First-principles data

CoSi2 (Fm-3m, No. 225), complex formed by a missing cobalt atom and chromium in an interstitial position, in a hole beside the vacant site / RPBE (remark: not checked against measurements; it's magnetic in only some functionals) / formation energy relative to the Cr_Co substitution -0.70 eV / formation energy relative to the most stable Cr site in the extreme Co-rich limit, where a native defect has zero formation energy 1.38 eV / formation energy relative to the most stable Cr site in the extreme Si-rich limit, where a native defect has zero formation energy 0.47 eV / ΔE_f relative to the most stable Cr site (midpoint chemical potentials) 0.92 eV